Computed values

Calculations on a surface Hf atom (bonded to 6 O, and to F of the adsorbate; 1.6 Å below the adsorbate-free surface's top heavy atom; one of 2 alike) beside intact adsorbed SiF4 on hydroxylated monoclinic HfO2 (-111) facet with 2.3 terminal OH and 2.3 μ-OH groups per nm² (coverage 0.76 per nm²) with PBEsol ΔSCF on r2SCAN+rVV10 geometries (remark: its lab check passed, but had no case like this; its calibration, in a metal, may not carry over; less sure for a transition metal in a compound) yield a Hf 4f7/2 BE (vs. E_vac of the adsorbate-free surface, one-point calibration to experiment) of 21.28 eV.
Calculations on a Hf atom (in C6H17HfN2Se; bonded to 2 N and Se, and to 2 O of the surface) of the adsorbed product of the step O-Hf(NEtMe)3* + H2Se → O-Hf(NEtMe)2(SeH)* + HNEtMe (earlier: Hf(NEtMe)4 binds at O-H and loses NEtMe as HNEtMe) on OH-terminated α-cristobalite SiO2(101) bearing 4.9 single Si–OH groups per square nanometer (coverage 0.61 per nm²) with PBEsol ΔSCF on r2SCAN+rVV10 geometries (remark: its lab check passed, but had no case like this; its calibration, in a metal, may not carry over; the product may have lower forms; less sure for a transition metal in a compound) yield a Hf 4f7/2 BE (vs. E_vac of the adsorbate-free surface, one-point calibration to experiment) of 20.72 eV.
Calculations on a Hf atom (bonded to 4 I) of gaseous hafnium tetraiodide (HfI4) (isolated molecule) with r2SCAN ΔSCF on r2SCAN+rVV10 geometries (remark: its lab check passed, but lacked some of these elements; its calibration, in a metal, may not carry over; less sure for a transition metal in a compound) yield a Hf 4f7/2 CEBE (vs. vacuum, calibrated to one measured line) of 23.29 eV.
Calculations on a Hf atom (bonded to 4 F, and to O of the surface) of intact adsorbed HfF4 on O/TiN(111) (1 ML in bulk-continuation N sites, 1/3 of the O present as OH) (coverage 1.08 per nm²) with PBEsol ΔSCF on r2SCAN+rVV10 geometries (remark: its lab check passed, but had no case like this; an idealized termination; its calibration, in a metal, may not carry over; less sure for a transition metal in a compound) yield a Hf 4f7/2 core-level binding energy (CLBE, Fermi-level reference, aligned to one measured peak) of 17.20 eV.